Simulation summary

Task: estimate the r2SCAN result for VCoRhGe (I-4m2, no. 119).
Answer: net magnetization 0.23 T and spin polarization of the density of states at the Fermi level 39 %

Q: What does r2SCAN+rVV10 give for Rb2Ce2PuS6 (C2/m)?
A: The net magnetization is 0.21 T and the spin polarization of the density of states at the Fermi level is 100 %.

Task: estimate the r2SCAN result for La2AcPuO8 (P2/m).
Answer: net magnetization 0.064 T

Task: estimate the r2SCAN result for CoMn2S4 (C2/m, no. 12).
Answer: net magnetization 0.51 T and spin polarization of the density of states at the Fermi level 98 %

Task: estimate the r2SCAN+U result for Rb2GaPu3O12 (C2/m, no. 12).
Answer: net magnetization 0.11 T

Q: What does r2SCAN+U give for MnV5(PO4)6 (P1, no. 1)?
A: The net magnetization is 0.27 T.

Q: What does r2SCAN give for Y2Ni2Pt5Zn (P4/mbm)?
A: The net magnetization is 0.047 T and the spin polarization of the density of states at the Fermi level is -32 %.

Q: What does r2SCAN give for Ce2Sc3Si4 (Pnma)?
A: The net magnetization is 0.19 T and the spin polarization of the density of states at the Fermi level is 56 %.

Task: estimate the r2SCAN result for La5Ni2Sb (I4/mcm, no. 140).
Answer: net magnetization 0.035 T and spin polarization of the density of states at the Fermi level 7 %

Q: What does r2SCAN give for TiPtZn (P-62m)?
A: The net magnetization is 0.13 T and the spin polarization of the density of states at the Fermi level is -4 %.

Task: estimate the r2SCAN result for BaSc(AsO4)2 (C2/m, no. 12).
Answer: net magnetization 0.062 T and spin polarization of the density of states at the Fermi level -100 %

Q: What does r2SCAN give for Cu6CoGeS8 (F-43m)?
A: The net magnetization is 0.074 T and the spin polarization of the density of states at the Fermi level is 11 %.